formula & case & method & remark & result \\
\hline
(V_N + F) near the interface of GaN(0001) with overlying Al$_2$O$_3$ & 0.9 Å inside GaN from interface 2, Al$_2$O$_3$/GaN on the (000$\bar{1}$) N face & TASK & one site in one model; the same calculation in HSE06 missed its lab check & transition level above valence band of GaN (+2/0) 2.44 eV \\
N vacancy with added O near the interface of Si$_3$N$_4$ on the polar faces of GaN & 1.5 Å inside the a-Si$_3$N$_4$ layer, measured from interface 1 with the Ga-face (0001) of GaN & TASK & one site in one model; the defect moves or rebonds away from this site; the same calculation in HSE06 missed its lab check & transition level above valence band of GaN (+1/-1) 2.20 eV \\
interstitial oxygen close to the interface between SiO$_2$ and GaN(1$\bar{1}$00) & depth of 0.5 Å in amorphous SiO$_2$ from interface 1, 2 Si neighbor(s) in charge state 0, 2 Si neighbor(s) in charge state -2 & HSE06 & one site in one model; one charge is only metastable; the defect moves or rebonds away from this site; this method missed its lab check & transition level above valence band of GaN (0/-1) 3.36 eV; transition level below conduction band of GaN (0/-1) -0.15 eV; transition level above valence band of amorphous SiO2 (0/-1) 4.33 eV; transition level below conduction band of amorphous SiO2 (0/-1) 3.14 eV \\
V_O near the Al$_2$SiO$_5$/GaN(0001) interface & 1.1 Å from interface 2 into the amorphous Al$_2$SiO$_5$, N-polar (000$\bar{1}$) GaN/Al$_2$SiO$_5$ interface, site with 2 Al + 1 Si neighbours & HISS & one site in one model; a metastable level in HSE06; the same calculation in HSE06 missed its lab check & transition level above valence band of GaN (+1/0) 2.19 eV \\
near-interface Ga vacancy in a pseudomorphic Al$_{0.5}$Ga$_{0.5}$N/GaN(0001) heterostructure & depth 4.2 Å in GaN, interface 2 = N-polar (000$\bar{1}$) GaN meeting Al$_{0.5}$Ga$_{0.5}$N, 4 N nearest neighbours & HSE06 & one site in one model; the defect moves or rebonds away from this site; this method missed its lab check & transition level above valence band of GaN (+4/+3) 0.17 eV; transition level below conduction band of GaN (+4/+3) 3.04 eV; transition level above valence band of Al0.5Ga0.5N (+4/+3) 0.44 eV; transition level below conduction band of Al0.5Ga0.5N (+4/+3) 3.71 eV; transition level above valence band of GaN (+3/0) 0.86 eV; transition level below conduction band of GaN (+3/0) 2.35 eV \\